First-principles data

compound	method	electron Schottky barrier [eV]
Ag(001) on Si₃N₄(0001) (α-silicon nitride type)	r2SCAN+rVV10 with HSE06 band edges	4.00